Computed values

When oxygen interstitial close to the amorphous SiO2/amorphous InGaZnO4 interface (amorphous SiO2 layer, 1.6 Å away from interface 2, bonded to 2 oxygen when the charge is +2 and to 2 silicon when it is -2, Fermi level at the top of the valence band of amorphous InGaZnO4, with respect to O2 molecules) is calculated with r2SCAN (remark: one site in one model; the defect moves or rebonds away from this site; not converged with the cell's size; not checked against measurements), the defect formation energy E_f for q = -1 is 2.61 eV and the defect formation energy E_f for q = -2 is 3.67 eV.

We ran HISS on near-interfacial V_O in an amorphous HfO2/In2O3 bilayer, both layers amorphous (interface 2, depth 0.5 Å into a-In2O3, CN(Hf) = 1, CN(In) = 2, Fermi energy at the a-In2O3 VBM, molecular O2 as reference) (remark: one site in one model; a nearby site is lower; a lower state of another sort isn't counted; not converged with the cell's size; a lower structure may be missing; not checked against measurements) and found that its defect formation energy E_f for q = +2 is -2.85 eV.

When F on O's site in amorphous In-Ga-Zn oxide (In:Ga:Zn = 10:1:1) (at an O site originally bonded to In at 2.07 Å, In at 2.10 Å, In at 2.16 Å, Fermi level at the conduction band minimum, against ½F2 and ½O2) is calculated with HISS (remark: a learned potential made the glass; not checked against measurements; one site in one model; the ion has left its site, so it's more like an interstitial near a neutral vacancy), the E^f (q = -1) is 0.55 eV.

We ran DD-PBE0 on the N_O defect in a-In-Ga-O (In/Ga = 3/1) (in place of an O atom that was bonded to Ga at 1.81 and 1.99 Å and In at 2.10 Å, Fermi level at the bottom of the conduction band, with 1/2 N2 and 1/2 O2 as references) (remark: a learned potential made the glass; not checked against measurements, and a related check on crystals missed; one site in one model) and found that its E^f (q = +1) is 4.92 eV.

When adsorbed CH3C(CH)N on W(110) is calculated with RPBE//rev-vdW-DF2 (remark: the same calculation in rev-vdW-DF2 missed its lab check), the formation energy relative to CH4(g), NH3(g) and H2(g) is 2.15 eV.

We ran HSE06 on one Cl atom replacing one O atom in a-InGaZnO4 at a reduced density of 5.53 g/cm³ (O site initially coordinated by four In (2.14, 2.18, 2.25, 2.26 Å), Fermi level at the CBM, chemical potentials from ½Cl2 and ½O2) (remark: a learned potential made the glass; not checked against measurements; one site in one model) and found that its E^f (q = +1) is 0.88 eV.

When CNH2 on Si-terminated Mo3Si(110) is calculated with optB88-vdW//rev-vdW-DF2 (remark: the same calculation in rev-vdW-DF2 missed its lab check), the formation energy relative to CH4(g), NH3(g) and H2(g) is 1.49 eV.

We ran r2SCAN on interstitial H near the interface of SiO2 with GaN of either polarity (3.9 Å into the amorphous SiO2 from interface 2, the N face, (000-1), of GaN against SiO2, bonded to 1 O at charge +1, bonded to 1 Ga at charge -1, Fermi level at the VBM of GaN, against H2 molecules) (remark: one site in one model; not checked against measurements) and found that its defect formation energy E_f for q = +1 is -2.30 eV.

We ran r²SCAN+rVV10//rev-vdW-DF2 on RhCl2 adsorbed on Rh(111) with an O precoverage of 9.9 nm⁻² (1.01 nm² surface supercell) (remark: the same calculation in rev-vdW-DF2 missed its lab check on clean surfaces; the layer rearranges into a higher form than its reference, and a lower one may exist; the search may have missed a lower arrangement of the layer; the slab's lower magnetic state isn't used) and found that its formation energy, ΔE_form, using solid Rh, HCl gas and H2 gas as references is 0.16 eV and its adsorption energy difference from the bare surface (positive if weaker) is 1.74 eV.

We ran optB88-vdW//rev-vdW-DF2 on Ni(CH3N(CH3)CH2CHN(CH3)CH3) adsorbed on Ni-terminated δ-Ni2Si(100) (axes b < a < c) (remark: the same calculation in rev-vdW-DF2 missed its lab check) and found that its ΔE_form (ref. Ni(s), CH4(g), NH3(g), H2(g)) is 3.79 eV.

We ran optB88-vdW//rev-vdW-DF2 on CCHCHCHC/θ-CuAl2(001) (Al-terminated) (remark: the same calculation in rev-vdW-DF2 missed its lab check) and found that its ΔE_form (ref. CH4(g) and H2(g)) is 5.75 eV.

When surface-bound SiH3 on PtSi (011) in the b < a < c axis setting, Si-terminated is calculated with optB88-vdW//rev-vdW-DF2 (remark: the same calculation in rev-vdW-DF2 missed its lab check), the ΔE_form (ref. SiH4(g) and H2(g)) is -0.91 eV.

When Hf(N(CH3)2)3Cp(NH) adsorbed on Hf/N-terminated HfN(100) is calculated with r²SCAN+rVV10//rev-vdW-DF2 (remark: the same calculation in rev-vdW-DF2 missed its lab check), the ΔE_form (ref. Hf(s), CH4(g), NH3(g), H2(g)) is 4.85 eV.

When hydrogen interstitial close to the amorphous Al2O3/amorphous InGaZnO4 interface (amorphous Al2O3 layer, 0.1 Å away from interface 2, bonded to 1 oxygen when the charge is +1 and to 1 gallium when it is -1, Fermi level at the top of the valence band of amorphous InGaZnO4, with respect to H2 molecules) is calculated with HSE06 (remark: one site in one model; its depth differs with its charge; not checked against measurements), the defect formation energy E_f for q = +1 is -3.47 eV.

We ran HSE06 (relaxed in HSE06) on a substitutional fluorine impurity (F_O) in amorphous In-Ga-Zn-O of composition In:Ga:Zn = 1:3:2 (site-averaged, EF at the CBM, relative to ½F2 and ½O2) (remark: a learned potential made the glass; not checked against measurements) and found that its E^f (q = +1) is -0.15 eV.

We ran HSE06 (relaxed in HSE06) on interstitial oxygen in amorphous indium gallium zinc oxide (In:Ga:Zn = 5:1:3) (at a site where it rests at charge 0 as a peroxide ion, with O bonded to In at 2.15 Å, In at 2.15 Å, Ga at 2.33 Å, and O bonded to Ga at 1.91 Å, In at 2.51 Å, Fermi level at the conduction band minimum, against ½O2) (remark: a learned potential made the glass; not checked against measurements, and a related check on crystals missed; one site in one model) and found that its E^f (q = 0) is 0.79 eV, its E^f (q = -1) is 0.39 eV and its E^f (q = -2) is -0.65 eV.

When a C vacancy near the interface of SiO2 on 4H-SiC(11-20) (3.8 Å into the 4H-SiC from interface 2, at a site bonded to 4 Si, Fermi level at the VBM of 4H-SiC, against graphite) is calculated with HSE06 (remark: one site in one model; the carrier is trapped on other atoms nearby; not checked against measurements), the defect formation energy E_f for q = -2 is 9.64 eV.

We ran HISS on interstitial Hf near the interface of monoclinic HfO2(001) on amorphous SiO2 (1.1 Å into the amorphous SiO2 from interface 2, bonded to 5 O at charge +4, bonded to 6 O at charge -2, Fermi level at the VBM of monoclinic HfO2, against hcp Hf) (remark: one site in one model; includes a wider rearrangement of the stack; the defect moves or rebonds away from this site; a hybrid's energy for a metal is a doubtful reference; not checked against measurements) and found that its defect formation energy E_f for q = +3 is -12.82 eV, its defect formation energy E_f for q = +2 is -9.72 eV, its defect formation energy E_f for q = +1 is -4.42 eV, its defect formation energy E_f for q = 0 is -0.07 eV, its defect formation energy E_f for q = -1 is 6.44 eV and its defect formation energy E_f for q = -2 is 12.70 eV.

When an O vacancy near the interface of Hf0.5Zr0.5O2/SiO2 on the (001) surface of Si (2.8 Å into the amorphous Hf0.5Zr0.5O2 from interface 3, the second interface of SiO2 with Hf0.5Zr0.5O2, at a site bonded to 1 Hf + 3 Zr, Fermi level at the VBM of Si, against O2 molecules) is calculated with HSE06 (remark: one site in one model; the defect moves or rebonds away from this site; a lower structure may be missing; not checked against measurements), the defect formation energy E_f for q = +2 is 4.64 eV.

When SiCl2I adsorbed on Si-terminated ZrSi2(021) (axes c < a < b) is calculated with rev-vdW-DF2 (remark: this method missed its lab check), the formation energy (gas-phase reference states: HCl, SiH4, HI, H2) is -3.51 eV.

When a substitutional chlorine impurity (Cl_O) in amorphous In-Ga-Zn-O of composition In:Ga:Zn = 1:4:1 (in place of an O atom that had three Ga neighbors at 1.88, 1.89 and 2.00 Å, Fermi level at the bottom of the conduction band, with 1/2 Cl2 and 1/2 O2 as references) is calculated with r2SCAN (remark: a learned potential made the glass; not checked against measurements; one site in one model; may include the glass's own relaxation; the ion has left its site, so it's more like an interstitial near a neutral vacancy; includes a lasting rearrangement of the glass), the E^f (q = -1) is 3.07 eV.

We ran HSE06 on interstitial H in amorphous In-Ga-Zn oxide (In:Ga:Zn = 3:1:1) (mean over 13 sites with 3 In around the hydroxyl's O, Fermi level at the conduction band minimum, against ½H2) (remark: a learned potential made the glass; not checked against measurements) and found that its E^f (q = +1) is -0.88 eV.

When a neutral vacancy on the N sublattice in TiN (titanium(III) nitride) (Fm-3m, No. 225) is calculated with RPBE on r²SCAN geometries (remark: not checked against measurements), the formation energy referenced to N2 is 2.05 eV.

When CH3CHNHCH3 adsorbed on Ni/Si-terminated NiSi(111) is calculated with r²SCAN+rVV10//rev-vdW-DF2 (remark: the same calculation in rev-vdW-DF2 missed its lab check), the formation energy relative to CH4(g), NH3(g) and H2(g) is 1.26 eV.

We ran r2SCAN on a substitutional chlorine impurity (Cl_O) in amorphous In-Ga-Zn-O of composition In:Ga:Zn = 1:1:2 (relative to half a molecule each of Cl2 and O2, electron chemical potential at the CBM, O site with original nearest neighbours Zn at 1.97, 2.07 Å and In at 2.13, 2.29 Å) (remark: a learned potential made the glass; not checked against measurements; one site in one model) and found that its E^f (q = +1) is 1.37 eV.

When an O vacancy near the interface of amorphous Al2O3 on amorphous SiO2 (1.7 Å into the amorphous SiO2 from interface 1, at a site bonded to 2 Si, Fermi level at the VBM of amorphous Al2O3, against O2 molecules) is calculated with HISS (remark: one site in one model; not checked against measurements), the defect formation energy E_f for q = +1 is 2.20 eV and the defect formation energy E_f for q = 0 is 5.27 eV.

We ran r2SCAN on an O vacancy near the interface of amorphous ZrO2 on amorphous Al2O3 (3.1 Å into the amorphous Al2O3 from interface 2, at a site bonded to 3 Al, Fermi level at the VBM of amorphous ZrO2, against O2 molecules) (remark: one site in one model; not checked against measurements) and found that its defect formation energy E_f for q = +1 is 3.30 eV and its defect formation energy E_f for q = 0 is 6.42 eV.

When CH2CHCH2-precovered (6.3 nm⁻²), Si-terminated CoSi2(111) with adsorbed SiH3SiH2 (1.12 nm² surface supercell) is calculated with rev-vdW-DF2 (remark: this method missed its lab check on clean surfaces; the surface itself rearranges; the layer rearranges into a higher form than its reference, and a lower one may exist; the search may have missed a lower arrangement of the layer), the ΔE_form (ref. SiH4(g) and H2(g)) is 0.76 eV.

When hydrogen interstitial close to the amorphous HfO2/amorphous InGaZn4O7 interface (on the a-InGaZn4O7 side, 3.9 Å from interface 2, bonds: 1 O at charge +1, 2 Zn at charge -1, Fermi level at the valence band maximum of a-InGaZn4O7, chemical potential from H2 molecules) is calculated with r2SCAN (remark: one site in one model; not checked against measurements), the defect formation energy E_f for q = +1 is -2.29 eV and the defect formation energy E_f for q = -1 is 2.84 eV.

We ran r²SCAN+rVV10//rev-vdW-DF2 on SiN(CH3)2 on Si-terminated RhSi(011) in the MnP structure, indexed with b < a < c (remark: the same calculation in rev-vdW-DF2 missed its lab check) and found that its formation energy (gas-phase reference states: CH4, NH3, SiH4, H2) is 0.58 eV.

We ran RPBE//rev-vdW-DF2 on BN/CoSi(100) with mixed Co/Si termination (remark: the same calculation in rev-vdW-DF2 missed its lab check) and found that its formation energy relative to BH3(g), NH3(g) and H2(g) is 0.05 eV.

When interstitial oxygen in amorphous indium gallium zinc oxide (In:Ga:Zn = 2:1:1) (at a site where it rests at charge 0 as a peroxide ion, with O bonded to In at 2.25 Å, In at 2.38 Å, In at 2.43 Å, and O bonded to In at 2.27 Å, Ga at 2.34 Å, In at 2.47 Å, Fermi level at the conduction band minimum, against ½O2) is calculated with DD-PBE0 (remark: a learned potential made the glass; not checked against measurements, and a related check on crystals missed; one site in one model; includes a lasting rearrangement of the glass), the E^f (q = -2) is -1.52 eV.